Simulation summary

## SnMg14Se16 [I4/mmm], Ag_{i}
r2SCAN+rVV10 results
remark: may include the filling of a band
E_bind (single Ag interstitial): -0.20 eV

## Bi2BaTe4 [Pnma], (201) surface plane
r2SCAN+rVV10 results
remark: may be polar
surface energy: 0.5 J/m²

## Sn2K2O3 [Pmmn]
hybrid DFT (HSE06) results
calculated smallest valence-to-conduction band separation at the same k-point: 1.76 eV
calculated Eg^SOC: 1.67 eV

## Zr3Mo2Ga3B [P63/mcm]
DFT (PBEsol) results
D_calc: 7.95 g cm⁻³
energy relative to competing phases: 35 meV/atom
density of states at the Fermi energy: 0.57 per eV per atom

## Zn16CuLi12Sb4S32 [P2], no spin
DFT (r2SCAN) results
D_calc: 3.41 g cm⁻³
crystal binding energy relative to isolated atoms: 3.24 eV per atom
density of states at the Fermi energy: 0.098 per eV per atom

## Co3IrSi8 [Pm-3m]
DFT (r2SCAN) results
D_calc: 6.23 g cm⁻³
energy relative to competing phases: 30 meV/atom
crystal binding energy relative to isolated atoms: 5.31 eV per atom
density of states at the Fermi energy: 0.33 per eV per atom

## Rb2B3C13 [P6/mmm]
DFT (r2SCAN) results
D_calc: 2.33 g cm⁻³
energy relative to competing phases: 21 meV/atom
crystal binding energy relative to isolated atoms: 6.72 eV per atom
density of states at the Fermi energy: 0.18 per eV per atom

## TaTl3S4 [I-43m], (310) surface plane
DFT (r2SCAN) results
remark: perhaps lowered by a distortion
surface energy: 0.2 J/m²